Calculated properties

* Ba2O9SrTi3 [Pmm2, no. 25], ε_[001] = -3.6%, uniaxial: SevenNet-l3i5+D3(BJ) (machine-learned potential) (remark: doubtful) volume 12.5 Å³/atom
* GaInO3 [Cm, no. 8]: GW (G₀W₀@PBE) computed Eg 2.93 eV; vs measured: GaInO3 (β-Ga2O3 type, C2/m): band gap 3.3 eV (approximate)